DFT results

Calculations on a (30-31)-oriented SrZn5 surface in P6/mmm with r²SCAN yield a surface energy of 0.9 J/m2. With r²SCAN, we obtain for HgGa4Sb4Te in Cm an energy of formation of -0.2 eV/atom. With HSE, we obtain for MgCd2O3 in Cmcm an energy of formation of -1.6 eV/atom. Calculations on Sr2HgN in Cmcm (start: r²SCAN) with G0W0@r²SCAN yield a lifetime of electrons at 2 eV by G0W0 of 4.9 fs, an inelastic mean free path of electrons at 2 eV by G0W0 of 1.7 nm, a lifetime of holes at 2 eV by G0W0 of 1.8 fs, an inelastic mean free path of holes at 2 eV by G0W0 of 0.4 nm and an inelastic mean free path of electrons at 5 eV by G0W0 of 0.69 nm.